{"formula": "rearranged bare monoclinic ZrO2(001) after replacement of 5.6 O/nm² with 2 F each", "case": "reaction O(surface) + 2 HF(g) → 2 F(surface) + H2O(g), 1.07 nm² surface cell", "xc": "HSE06//r2SCAN+rVV10", "remark": "not checked against measurements", "average reaction energy from zero to this coverage [eV]": -2.14, "mean differential reaction energy over the coverage step from 2.8 per nm² to this coverage [eV]": -1.77}
{"formula": "the aqueous equilibrium [Ga(H2O)6]³⁺ + C5H10NO2S⁻ ⇌ [Ga(C5H10NO2S)(H2O)4]²⁺ + 2 H2O", "case": "ligand, in any protonation state: L-methioninate", "xc": "ωB97M-V/C-PCM//B3LYP-D4 with no outer waters", "remark": "the same calculation in ωB97M-V/SMD missed its lab check", "log₁₀ K_bind (25 °C)": 31.2}
{"formula": "C impurity in a Σ3(110) twist boundary of BCC W", "case": "interstitial solute, N/A = 2.35 nm⁻²", "xc": "LAK + Landauer transport", "remark": "the same calculation in r2SCAN missed its lab check on pure metals' clean boundaries; the functionals differ widely on the added resistance; may not be converged", "segregation-induced change in GB specific resistance [fΩ m²]": -0.55, "specific resistance [fΩ m²]": 1.51, "electron reflection coefficient R (mean) [%]": 51.4, "Landauer conductance divided by cross-sectional area [×10¹⁵ S/m²]": 0.3395}
{"formula": "Ti diffusion along the Σ5 (001) twist grain boundary in fcc Al", "xc": "r²SCAN", "remark": "this method missed its lab check; may depend on the cell's width", "[310] diffusion activation energy, migration plus any defect formation [eV]": 1.88, "activation energy in the easiest direction minus the bulk value [eV]": -0.44, "effective boundary activation energy with segregation, Q_gb + E_seg, minus the bulk activation energy (lowest-Q direction) [eV]": -0.70}